Computed values

CHF3 adsorbed on α-quartz SiO2(0001) with 9.7 geminal silanols per nm², coverage 0.70 per nm², intact | r2SCAN+rVV10 | surface deformation energy 0.01 eV | deformation energy of the adsorbate 0.00 eV | interaction energy of the deformed adsorbate and surface -0.29 eV | non-local dispersion part of the adsorption energy -0.14 eV | ΔZPE_ads 0.02 eV | highest harmonic wavenumber of the adsorbate 3127 1/cm